PBE0-D3(BJ) run on gas-phase reaction InMe2Cl → InMe2 + Cl finished: length of the In-Cl bond to the dissociating ligand before dissociation = 2.374 Å, total Wiberg-Mayer bond order to the leaving ligand = 0.84, relaxed force constant (1/compliance constant) of the scissile bond = 171 N/m, q_Bader(LG), reactant (LG = leaving group) = -0.66 e, unrelaxed electronic dissociation energy = 440 kJ/mol
PBE0-D3(BJ) run on gas-phase reaction InFCl2 → InFCl + Cl finished: length of the In-Cl bond to the dissociating ligand before dissociation = 2.287 Å, total Wiberg-Mayer bond order to the leaving ligand = 0.95, relaxed force constant (1/compliance constant) of the scissile bond = 238 N/m, q_Bader(LG), reactant (LG = leaving group) = -0.53 e, unrelaxed electronic dissociation energy = 357 kJ/mol